crystal, space group, case, functional, remark, result
reduced-density amorphous InGaZnO4 (ρ = 5.53 g cm⁻³), -, "Ga atom (bonded to 4 O at 1.81 to 1.91 Å), defect-free, quenched sample 6", r2SCAN with semicore states, such values missed their lab check; a learned potential made the glass, quadrupole coupling C_Q of ⁷¹Ga 15.4 MHz
amorphous SiO2 with 4.1 OH per nm², -, "bis(tert-butylimido)bis(dimethylamido)molybdenum adsorbed on a full inhibitor layer of bis(dimethylamino)dimethylsilane (bound by SiMe2(NMe2)2 + H* → SiC4H12N* + C2H7N; 2.1 per nm²), less one molecule per cell,, 1.45 nm² cell", optB88-vdW//r2SCAN+rVV10, not checked against measurements; one patch of a glass that a learned potential made; the reference layer relaxed to a lower form; the slab has a lower form, molecular adsorption energy (negative if bound) -1.27 eV
bare Mo(110), -, "tricarbonyl(trimethylenemethane)ruthenium adsorbed on a full inhibitor layer of pyridine (bound by pyridine → C5H4N* + ½ H2; 4.6 per nm²), less one molecule per cell,, 1.54 nm² cell", rev-vdW-DF2//r2SCAN+rVV10, not checked against measurements, molecular adsorption energy (negative if bound) -0.44 eV
hydrogen-passivated silicon (001) 2×1 surface having SB steps with rebonded edge atoms, -, "reaction Si2H6(g) + H* → SiH3* + SiH4(g) (exchange with a surface group; the molecule's Si atom gives one of its own H atoms to the leaving group, and takes the surface's) at a surface Si atom that is rebonded to a step, 4.73 nm² cell", ωB97M-V//r2SCAN+rVV10, not checked against measurements, "adsorption energy before reaction (negative if bound) -0.53 eV; reaction energy (from the separated reactants to the separated products) -0.32 eV; reaction energy (from the separated reactants to the adsorbed products, before desorption) -0.60 eV; desorption energy of the gaseous product 0.28 eV"
"t-HfO2 (100) slab in vacuum (P42/nmc, 8 cation layers)", -, "indexed on a 3.6 × 3.6 × 5.2 Å cell, with 1 × (O replaced by 2 Cl) on each face per 37 Å² cell", r2SCAN+rVV10, the same calculation in HSE06 missed its lab check; it may have no barrier to the lower form; only metastable; the k-mesh can miss a band edge, "ionisation energy (from the bulk band edge, mean of both faces) 9.17 eV"
amorphous Si3N4 with 4.3 NH2 and 4.3 NH per nm², -, "reaction N-H* + HfCl4 → N-HfCl3* + HCl at a full inhibitor layer of dichlorodimethylsilane (bound by SiMe2Cl2 + H* → SiC2H6Cl* + HCl; 2.6 per nm²), less one molecule per cell,, 1.16 nm² cell", HSE06-D3(BJ)//r2SCAN+rVV10, not checked against measurements; its edge-sharing tetrahedra may be unusually reactive; one patch of a glass that a learned potential made; the slab has a lower form, reaction energy (from the separated reactants to the separated products) -0.29 eV
aqueous substitution reaction between H2SO4 and Ti(OH)3(NHTi(OH)3) yielding Ti(OH)3(OS(O)2(OH)) and Ti(OH)3(NH2), -, "undissociated molecules at 1 mol/L in pure water, no explicit solvent", DLPNO-CCSD(T)/CBS//B3LYP-D4 plus ωB97M-V/SMD solvation, checked against only a few measurements, Gibbs energy of reaction at 25 °C -93.3 kJ/mol
stepped Ru(10-15) with one Ru atom at a depth of 0.8 Å replaced by Zn, -, -, RPBE on rescaled rev-vdW-DF2 geometries, the same calculation in rev-vdW-DF2 missed its lab check on pure metals, "substitution energy (Zn taken from solid Zn, Ru returned to solid Ru) -0.59 eV; segregation energy (from the like site 3.9 Å deep, negative if this site is favored) -0.98 eV"
columbium, Im-3m, "free-standing (110) slab, 0.7 nm thick,, 3 atomic layers, 300 K, current along [1-1-1]", PBEsol on rescaled r2SCAN geometries, not checked against measurements, ballistic conductance per width (Fermi level shifted by -0.2 eV) 13.7 G₀/nm; ballistic conductance per width (Fermi level shifted by -0.1 eV) 13.7 G₀/nm; ballistic conductance per width (Fermi level shifted by +0.1 eV) 13.6 G₀/nm; ballistic conductance per width (Fermi level shifted by +0.2 eV) 13.7 G₀/nm